Calculated properties

Formula & Symmetry & Case & Functional & Remark & ΔEf [eV/atom] & measured \\
\hline
TiO₂ & Pnma, orthorhombic & - & MACE-MPA-0 (machine-learned potential) & doubtful & -3.21 & TiO2 (phase not stated): formation enthalpy = -226 kcal/mol (298 K) \\
HfIn₂N₃ & Immm, orthorhombic & - & PET-OMat-S (machine-learned potential) & - & -0.29 & - \\
YInTe₂Cl₂ & Pc, monoclinic & - & DFT (LDA) & doubtful: it includes the strain energy of another functional's geometry & -1.34 & - \\
Li4ZnCd3As4 & P-43m & - & rSCAN & doubtful: it includes the strain energy of another functional's geometry & -0.58 & - \\
Ge₇C & Cm, monoclinic & - & DFT (r2SCAN) & doubtful: it includes the strain energy of another functional's geometry & 0.28 & - \\
CdHg₂S₃ & P3m1, trigonal & - & DFT-PBEsol & - & -0.33 & - \\
Sb4SeTe5 & P2/m & sheet, 1 layer & PET-OMat-S+D3(BJ) (machine-learned potential) & - & -0.08 & - \\
Mg₃AsSb & Pmm2, orthorhombic & - & optB88-vdW & doubtful: it includes the strain energy of another functional's geometry & -0.51 & - \\
Ta2NbN3 & Imm2 & - & PW91 & doubtful: it includes the strain energy of another functional's geometry & -1.40 & - \\
half-Heusler NiMnSb & - & - & DFT-PBE & - & -0.21 & - \\
ScGaP2O8 & P-4 & - & DFT-PBE & doubtful: it includes the strain energy of another functional's geometry & -2.45 & - \\
Pt3SeS5 & P3m1 & - & rev-vdW-DF2 & - & -0.46 & - \\
GeSi₇ & Pm, monoclinic & - & MACE-MPA-0 (machine-learned potential) & - & 0.01 & - \\
Cd2SSe & P3m1 & - & DFT-PBE & - & -0.62 & - \\
HfZrW₄ & F4̄3m, cubic & - & RPBE & doubtful: it includes the strain energy of another functional's geometry & -0.16 & - \\
TaVN₂ & P6̄, hexagonal & - & SevenNet-l3i5 (machine-learned potential) & - & -1.06 & - \\
Fe4Co & R-3m & - & PET-OMat-S (machine-learned potential) & - & 0.09 & - \\
SnSi₅ & Imm2, orthorhombic & - & DFT-PBEsol & - & 0.07 & - \\
MgPb₇S₈ & P2/m, monoclinic & - & DFT (r2SCAN) & doubtful: it includes the strain energy of another functional's geometry & -0.76 & - \\
diaspore (HAlO₂) & - & - & DFT-PBEsol & - & -2.43 & formation enthalpy = -2000 kJ/mol for Al2O3(H2O) (diaspore, 298 K) \\
Be₂Co₄GaGe & R3̄m, rhombohedral & - & PET-OMat-S (machine-learned potential) & - & -0.32 & - \\
CsBiMo₂O₈ & P3̄m1, trigonal & - & DFT-PBEsol & - & -1.98 & - \\
Ti₃PtSi₄ & Pm, monoclinic & - & DFT-PBE & - & -0.59 & - \\
HfZrTi₂O₈ & Imm2, orthorhombic & - & DFT-PBEsol & doubtful: it includes the strain energy of another functional's geometry & -3.27 & - \\